First-principles data

Calculations on the surface reaction CH<sub>3</sub>(a) → CH<sub>2</sub>(a) + H(a) on Rh(211) with CH<sub>3</sub> preadsorbed at 7.5 nm⁻² (1.07 nm² of surface per periodic cell) with harmonic transition-state theory on r²SCAN+rVV10//rev-vdW-DF2 (remark: the same calculation in rev-vdW-DF2 missed its lab check on clean surfaces' barriers; an adsorbed state may be short-lived; the layer rearranges into a higher form than its reference, and a lower one may exist; the slab's lower magnetic state isn't used) yield a log10 of the backward rate constant in s⁻¹ (300 °C, per site at unit coverages) of 8.6.
Calculations on the reaction Ru(EtCp)* → Ru(cyclo[C(CHCH3)CHCHCHCH])* + H* on Ru(10-11) with harmonic transition-state theory on rev-vdW-DF2 (remark: this method missed its lab check on barriers; an adsorbate's ring lies on the surface, and has nearly left its metal) yield a log10 of the backward rate constant in s⁻¹ (300 °C, per site at unit coverages) of 3.8.
Calculations on the reaction SiIOH* → OH* + SiI* on Si-terminated tetragonal MoSi2(112) with harmonic transition-state theory on optB88-vdW//rev-vdW-DF2 (remark: the same calculation in rev-vdW-DF2 missed its lab check on barriers; the surface itself rearranges) yield a log10 of the backward rate constant in s⁻¹ (300 °C, per site at unit coverages) of 7.3.
With harmonic transition-state theory on optB88-vdW//rev-vdW-DF2, we obtain for the reaction H2O* → OH* + H* on Ir(211) precovered with 14.6 F per nm² (1.09 nm² cell) (remark: the same calculation in rev-vdW-DF2 missed its lab check on clean surfaces' barriers; the layer rearranges into a lower form than its reference; the layer rearranges into a higher form than its reference, and a lower one may exist; the layer has a lower arrangement that the search missed; the barrier may be too high, as the path starts above the reactants' lowest state) a log10 of the backward rate constant in s⁻¹ (300 °C, per site at unit coverages) of 6.6.
With harmonic transition-state theory on optB88-vdW//rev-vdW-DF2, we obtain for the reaction Si2H6* → 2 SiH3* on Mo(110) precovered with 1.7 (CH3)3CN per nm² (1.75 nm² cell) (remark: the same calculation in rev-vdW-DF2 missed its lab check on clean surfaces' barriers; an adsorbed state may be short-lived; the path may rise further; only an estimate, as no saddle converged; further bonds break past the saddle) a log10 of the backward rate constant in s⁻¹ (300 °C, per site at unit coverages) of -24.9.
With harmonic transition-state theory on RPBE//rev-vdW-DF2, we obtain for SiHCH<sub>2</sub>CHCH<sub>2</sub>* → CH<sub>2</sub>CHCH<sub>2</sub>* + SiH* on Co/Si-terminated CoSi<sub>2</sub>(110) a log10 of the backward rate constant in s⁻¹ (300 °C, per site at unit coverages) of 4.4.